First-principles data

| Formula | Space group | Method | Remark | Energy relative to the composition-weighted average of Zr2VTe6 and Hf2VTe6 in their C2/m forms [meV atom⁻¹] |
|---|---|---|---|---|
| HfZrVTe6 | Cm | LDA | doubtful: it includes the strain energy of another functional's geometry | -0.076 |